LaY3S6 [P2_1/m], (010) surface, 6.0 Å film by PBEsol => calculated E_g^dir 2.001 eV
In3Al2P2As3 [Imm2], (100) surface, 8.2 Å film by HSE06 => calculated E_g^dir 1.960 eV
Ba2YO3F [P4/nmm], (100) surface, 10.8 Å film by HSE06 => calculated E_g^dir 3.530 eV
W2RuSe4 [P-1], (001) surface, 13.4 Å film by HSE06 => calculated E_g^dir 1.070 eV